Calculated properties

Compound & Symmetry & Method & Remark & ΔH_mix relative to InN (Fm-3m) and InAs (Fm-3m) [meV/atom] \\
\hline
As1 In2 N1 & P4/mmm, tetragonal & LAK & doubtful: the cell and its end members may not have kept one structure & 454.9 \\